Relaxed structures from a DFT study of one N2 molecule in amorphous WO3

They can include metastable forms, forms that only their symmetry keeps from distorting, and reference structures, such as a clean host or a free molecule. Many lattices were held, and may come from another functional. Learned potentials proposed many of the starting structures, and made any amorphous part.

A cell of the film with one added N2 (2 N, 81 O and 27 W atoms), relaxed in r2SCAN+rVV10:
110
Lattice="12.829 -0.6131 0.3698 -0.6221 13.4066 -0.1375 0.381 -0.1346 13.0715" pbc="T T T"
O 5.031 0.105 0.167
O 6.451 2.211 0.218
O 1.459 8.795 0.411
O 5.05 10.717 0.439
O 9.031 1.398 0.553
W 10.412 0.112 0.706
W 8.041 3.004 0.777
O 8.863 7.318 0.774
O -0.14 10.921 1.02
O 2.05 6.173 1.112
W 10.184 8.355 1.081
O 10.989 12.229 1.31
O 6.245 7.468 1.352
O 3.891 8.439 1.417
O 7.054 4.541 1.548
O 2.835 11.775 1.47
W 5.713 1.206 1.789
W 2.253 7.709 1.817
O 8.373 12.436 1.773
O 9.742 9.842 2.018
O 7.061 10.051 2.14
O 9.391 3.438 2.208
W 5.525 9.069 2.289
O 10.775 1.014 2.505
O 4.321 2.107 2.529
W 6.511 6.014 2.457
O 11.005 7.502 2.451
O 4.997 13.072 2.489
O 7.144 1.874 2.578
O 0.75 8.294 2.786
W 11.559 11.232 2.81
O 4.499 10.437 3.028
W 8.23 11.265 3.111
O -0.146 12.896 3.152
O 4.988 5.561 3.328
W 3.243 11.794 3.341
W 10.31 2.464 3.447
O 2.936 7.17 3.498
O 3.123 0.158 3.596
O 7.775 6.332 3.557
O 5.697 8.238 3.769
O 11.816 9.616 3.786
O 10.006 11.684 3.751
O 1.935 10.856 3.884
O 11.795 3.295 4.136
W 12.06 7.808 4.215
O 7.197 12.09 4.18
W 3.371 1.856 4.313
O 3.686 3.675 4.44
W 3.247 5.561 4.444
O 12.056 5.911 4.41
O 1.507 5.152 4.508
O 8.278 9.682 4.467
O 9.272 2.015 4.714
O 1.661 1.968 4.872
O 4.197 12.257 4.939
O 10.286 7.718 5.128
O 0.023 8.656 5.404
O 11.867 0.499 5.641
W 12.258 4.511 5.631
O 4.316 1.305 5.672
W 8.834 8.604 5.769
O 3.816 9.253 5.913
O 3.643 6.071 6.01
O 0.167 3.603 6.214
O 7.599 7.53 6.231
O 11.522 10.735 6.175
W 0.257 1.747 6.267
O 10.703 4.505 6.321
O 0.148 6.366 6.554
W 4.392 12.969 6.649
O 2.11 11.359 6.663
O 6.497 0.336 7.046
O 1.263 0.398 6.993
O 9.319 9.569 7.258
W 3.18 10.046 7.275
W 0.135 7.931 7.542
O 4.651 11.341 7.47
O 1.716 8.776 7.612
W 11.04 10.404 7.766
O 3.73 0.15 7.996
O 11.616 8.581 8.007
O 10.012 12.083 7.992
O -0.257 11.708 8.207
O 12.108 1.246 8.321
W 1.434 12.692 8.367
O 3.85 9.315 8.967
O -0.012 7.245 9.091
W 11.034 0.061 9.246
O 2.27 11.333 9.247
O 1.64 0.358 9.756
O 9.604 0.799 9.807
O 10.304 10.223 9.868
O 11.203 12.637 10.458
W 3.236 9.877 10.619
O 1.443 9.288 10.867
O 4.426 11.316 11.08
W 10.702 10.811 11.488
O 3.985 8.674 11.566
O 12.444 10.555 11.869
N 4.645 4.457 12.165
O 2.416 10.996 12.284
O 9.622 12.13 12.323
O 8.964 3.731 12.494
O 10.104 9.46 12.474
W 0.781 9.86 12.597
O 11.977 0.827 12.893
W 4.212 11.67 12.942
O 12.142 8.11 12.996
N 4.983 4.967 13.092

A cell of the film with one added N2 (2 N, 81 O and 27 W atoms), relaxed in r2SCAN+rVV10:
110
Lattice="12.829 -0.6131 0.3698 -0.6221 13.4066 -0.1375 0.381 -0.1346 13.0715" pbc="T T T"
O 5.033 0.094 0.168
O 6.445 2.208 0.217
O 1.456 8.79 0.414
O 5.05 10.706 0.446
O 9.027 1.395 0.553
W 10.409 0.11 0.708
W 8.035 3.001 0.775
O 8.862 7.314 0.776
O -0.142 10.916 1.021
O 2.053 6.168 1.117
W 10.182 8.353 1.083
O 10.988 12.227 1.313
O 6.25 7.471 1.351
O 3.89 8.434 1.421
O 7.048 4.538 1.543
O 2.835 11.768 1.474
W 5.71 1.2 1.789
W 2.252 7.705 1.821
O 8.372 12.435 1.777
O 9.741 9.84 2.019
O 7.06 10.053 2.146
O 9.386 3.437 2.206
W 5.525 9.068 2.29
O 10.771 1.014 2.506
O 4.316 2.1 2.529
W 6.507 6.012 2.452
O 11.003 7.499 2.453
O 4.995 13.068 2.492
O 7.139 1.872 2.577
O 0.748 8.293 2.788
W 11.557 11.229 2.811
O 4.498 10.432 3.033
W 8.229 11.266 3.116
O -0.146 12.891 3.153
O 4.982 5.56 3.318
W 3.242 11.789 3.345
W 10.305 2.464 3.446
O 2.933 7.169 3.504
O 3.122 0.153 3.601
O 7.769 6.322 3.555
O 5.696 8.234 3.769
O 11.813 9.613 3.789
O 10.006 11.683 3.754
O 1.934 10.851 3.888
O 11.79 3.295 4.137
W 12.058 7.805 4.217
O 7.197 12.092 4.186
W 3.371 1.851 4.316
O 3.69 3.671 4.441
W 3.246 5.556 4.442
O 12.056 5.908 4.411
O 1.508 5.144 4.505
O 8.278 9.682 4.47
O 9.267 2.015 4.713
O 1.662 1.965 4.877
O 4.197 12.252 4.943
O 10.282 7.714 5.129
O 0.018 8.654 5.407
O 11.868 0.494 5.644
W 12.259 4.508 5.633
O 4.318 1.3 5.675
W 8.833 8.602 5.771
O 3.815 9.248 5.917
O 3.641 6.064 6.009
O 0.166 3.6 6.214
O 7.595 7.53 6.232
O 11.524 10.731 6.178
W 0.257 1.744 6.271
O 10.706 4.505 6.327
O 0.155 6.363 6.551
O 2.111 11.355 6.667
W 4.392 12.964 6.652
O 6.497 0.331 7.049
O 1.263 0.394 6.998
O 9.32 9.566 7.26
W 3.181 10.042 7.279
W 0.135 7.926 7.542
O 4.652 11.336 7.474
O 1.715 8.772 7.616
W 11.04 10.399 7.77
O 3.73 0.145 7.999
O 11.616 8.576 8.012
O 10.014 12.079 7.994
O -0.256 11.703 8.211
O 12.107 1.244 8.324
W 1.434 12.686 8.372
O 3.85 9.308 8.97
O -0.014 7.237 9.09
W 11.034 0.057 9.248
O 2.272 11.327 9.251
O 1.642 0.351 9.762
O 9.602 0.794 9.808
O 10.303 10.22 9.87
O 11.203 12.633 10.461
W 3.236 9.868 10.623
O 1.442 9.282 10.87
O 4.429 11.304 11.085
W 10.701 10.808 11.491
O 3.983 8.662 11.568
O 12.443 10.55 11.871
N 4.698 4.747 12.025
O 2.417 10.988 12.287
O 9.62 12.126 12.326
O 8.958 3.726 12.491
O 10.103 9.456 12.476
W 0.779 9.854 12.599
O 11.974 0.825 12.894
W 4.212 11.659 12.947
N 5.04 5.108 13.019
O 12.14 8.104 12.998
